First-principles data

| Formula | Symmetry | Method | Net moment [μB per atom] |
|---|---|---|---|
| orthorhombic CoGe₂O₇Y | Cmme | PBE+U | 0.00 |